compound; space group; system; method; nearest-neighbour F–Cu distance, charge state +1 [Å]; off-center distance of the F dopant, charge state +1 [Å]; nearest-neighbour F–Cu distance, charge state 0 [Å]; off-center distance of the F dopant, charge state 0 [Å]; nearest-neighbour F–Cu distance, charge state -1 [Å]; off-center distance of the F dopant, charge state -1 [Å]
Cu2O; Pn-3m; F on O's site; r²SCAN; 1.95; 0.03; 2.11; 1.59; 2.20; 1.71